1. Fe2Co3Pt3 (space group P-4m2): SevenNet-0 (machine-learned potential) formation energy per atom -0.1 eV per atom
2. Sn2FeTaO6 (space group P4/mmm): DFT-PBE (remark: not the ground state) formation energy per atom -1.7 eV per atom
3. VSiC2 (space group R3m): DFT-PBEsol (remark: doubtful: it includes the strain energy of another functional's geometry) formation energy per atom 0.1 eV per atom
4. Sb2Ni4O9 (space group P2_1): PBE+U formation energy per atom -1.2 eV per atom
5. BaSrScTaO6 (space group P4_2/mmc): PW91 (remark: doubtful: it includes the strain energy of another functional's geometry) formation energy per atom -3.3 eV per atom
6. SrMnCu8Ga4 (space group I4/mcm): DFT-PBE formation energy per atom -0.2 eV per atom
7. Rb2Ge2Cl3I3 (space group Pmmm): LAK (remark: doubtful: it includes the strain energy of another functional's geometry) formation energy per atom -1.2 eV per atom
8. Sr2CdWS6 (space group I4/m): DFT-PBEsol formation energy per atom -1.0 eV per atom
9. BaPb2Sn3O9 (space group P4/mmm): DFT-PBE formation energy per atom -1.6 eV per atom
10. GeSSe (space group Imma): DFT-PBE formation energy per atom -0.1 eV per atom
11. In8NAs4Sb3 (space group P3m1): PET-OMat-S (machine-learned potential) formation energy per atom 0.0 eV per atom
12. Cd5SeTe4 (space group I-4): DFT-PBEsol formation energy per atom -0.4 eV per atom